Calculated properties

PBE+U run on Eu2Co12Si7 [P-6] finished: net moment = 0.54 μB/atom
PBE run on Li3Mn2Si [Fd-3m] finished: energy of formation = 0.00 eV/atom